{"formula": "hydroxylated α-cristobalite SiO2(101) with 4.9 single silanols per nm²", "case": "reaction O-H* + BCl3 → O-BCl2* + HCl (first ligand exchange), surface cell area 1.63 nm²", "xc": "r2SCAN+rVV10", "remark": "this method missed its lab check on barriers; a lower path may exist; other bonds change too", "energy barrier measured from the adsorbed state [eV]": 0.35, "maximum uphill energy along the full pathway through desorption, from any state to any later one [eV]": 0.45}